Simulation summary

| Crystal | Symmetry | System | Theory | Remark | Surface energy per unit area [J m⁻²] |
|---|---|---|---|---|---|
| ScMnNi2P2 | Pmc21 | (010) surface, 20.6 Å film | r2SCAN | doubtful: it includes the strain energy of another functional's geometry | 1.86 |
| (11-20) MgPb3 surface | P-6m2, no. 187 | 7.0 Å thick film | PBE | - | 0.34 |